Computed values

r²SCAN+rVV10 shifted to the HSE06 gap run on KDyMgCl6 [P-31c] (remark: 4f levels left out) finished: energy at which direct absorption first reaches 1 per micrometre = 6.84 eV, calculated excess of the optical onset over the energy gap = 0.08 eV, energy at which direct absorption first reaches 10 per micrometre = 6.94 eV, absorption coefficient at 589 nm from direct transitions = 0.00 per μm, theoretical maximum power conversion efficiency of a 0.5 μm thick solar cell from direct absorption = 0.0 %
r²SCAN+rVV10 run on Ni2VTe3 [P21/m] finished: Ni 3d PDOS at E_F (states/eV/Ni atom) = 0.51, V 3d PDOS at E_F (states/eV/V atom) = 0.45, Te 5s PDOS at E_F (states/eV/Te atom) = 0.006, Te 5p PDOS at E_F (states/eV/Te atom) = 0.29